Fe(OH)Cl (Pmc21)
functional: GGA-PBE
total magnetic moment per atom: 0.00 Bohr magnetons per atom

LiCoAlO4 (C2/c)
functional: r²SCAN+U
total magnetic moment per atom: 0.00 Bohr magnetons per atom

lithium iron sulfide (LiFeS2) (No. 122)
functional: r²SCAN+rVV10
total magnetic moment per atom: 0.00 Bohr magnetons per atom

V2TlSe2F (No. 123)
functional: r²SCAN
total magnetic moment per atom: 0.00 Bohr magnetons per atom

BeCN2 (No. 62)
functional: r²SCAN
total magnetic moment per atom: 0.00 Bohr magnetons per atom

CsScS2O8 (No. 164)
functional: HSE
total magnetic moment per atom: 0.00 Bohr magnetons per atom

CaAl2O4 (C2/c)
functional: r²SCAN
total magnetic moment per atom: 0.00 Bohr magnetons per atom

intermetallic OsBe2 (No. 189)
functional: r²SCAN
total magnetic moment per atom: 0.00 Bohr magnetons per atom

PdClF (P21)
functional: r²SCAN+rVV10
total magnetic moment per atom: 0.00 Bohr magnetons per atom

Ta3GeC (No. 140)
functional: GGA-PBE
total magnetic moment per atom: 0.00 Bohr magnetons per atom

copper mercury palladium oxide (Cu2HgPdO4) (No. 5)
functional: r²SCAN
total magnetic moment per atom: 0.00 Bohr magnetons per atom

intermetallic AuCd (No. 194)
functional: r²SCAN
total magnetic moment per atom: 0.00 Bohr magnetons per atom

BaP2N4 (No. 189)
functional: r²SCAN
total magnetic moment per atom: 0.00 Bohr magnetons per atom

cesium oxide (Cs2O2) (No. 71)
functional: r²SCAN
total magnetic moment per atom: 0.00 Bohr magnetons per atom

SbCl5 (No. 194)
functional: rev-vdW-DF2
total magnetic moment per atom: 0.00 Bohr magnetons per atom

Tl3VS4 (I-43m)
functional: r²SCAN+rVV10
total magnetic moment per atom: 0.00 Bohr magnetons per atom